r2SCAN run on Ba3Au4In4 (Immm, No. 71) finished: number of 5p electrons per indium atom in filled states = 2.4, band center ε_5p − EF of occupied In states = -2.75 eV